{"compound": "gas-phase reaction B(OMe)3 + H2O → B(OH)(OMe)2 + MeOH", "method": "ωB97M(2)//PBE0-D3(BJ)", "remark": "not checked against measurements; the barrier from the reactants' complex may be much higher", "Δ‡H (one step, 298 K, from separated reactants) [kJ mol⁻¹]": 95.8}